Fe3Zn [Pm-3m]
functional: HISS
DOS within ~0.2 eV of E$_{F}$: 0.674 states/eV per atom
spin polarization near the Fermi level: -69.96 %
highest spin moment of any atom: 3.185 Bohr magnetons